First-principles data

Task: estimate the r2SCAN meta-GGA result for K2Na3Br5 [C2/m].
Answer: ΔH_f -1.95 eV/atom

Q: What does r2SCAN meta-GGA give for Ti6FeGa2 [P-62m]?
A: The ΔH_f is -0.32 eV/atom.

Task: estimate the r²SCAN+rVV10 result for B3AlNP3 [Amm2] (remark: doubtful: it includes the strain energy of another functional's geometry).
Answer: ΔH_f -0.54 eV/atom

Q: What does r²SCAN+rVV10 give for MoCoGaC [P-6m2]?
A: The ΔH_f is -0.04 eV/atom.

Task: estimate the r2SCAN meta-GGA result for Ga3AlN3P [Ima2].
Answer: ΔH_f -0.58 eV/atom

Q: What does HSE06 hybrid DFT give for Li2KICl2 [I-42m]?
A: The ΔH_f is -1.80 eV/atom.

Q: What does RPA@r²SCAN give for Nb3Mo5 [P4/mmm]?
A: The ΔH_f is -0.13 eV/atom.

Task: estimate the AM05 result for LaAg2Zn [C2/c] (remark: doubtful: it includes the strain energy of another functional's geometry).
Answer: ΔH_f -0.23 eV/atom

Task: estimate the r2SCAN meta-GGA result for Y3PdIn5 [P-62m].
Answer: ΔH_f -0.74 eV/atom

Task: estimate the r2SCAN meta-GGA result for Fe3Pt2Co3 [P-4m2].
Answer: ΔH_f -0.18 eV/atom

Q: What does rVV10 give for Zr4Se2TeS5 [Cm]?
A: The ΔH_f is -1.49 eV/atom.

Q: What does OFR2 give for InB4P2As3 [Imm2]?
A: The ΔH_f is -0.05 eV/atom.

Q: What does DFT (PBEsol) give for PrSCl [P4/nmm]?
A: The ΔH_f is -2.11 eV/atom.

Q: What does HSE06 hybrid DFT give for U2Rh2In [P4/mbm] (remark: doubtful: it includes the strain energy of another functional's geometry)?
A: The ΔH_f is -0.86 eV/atom.

Q: What does BEEF-vdW give for H2Mg2O3 [P-3m1]?
A: The ΔH_f is -2.04 eV/atom.

Q: What does r2SCAN meta-GGA give for MgAuSn2 [Cmcm]?
A: The ΔH_f is -0.10 eV/atom.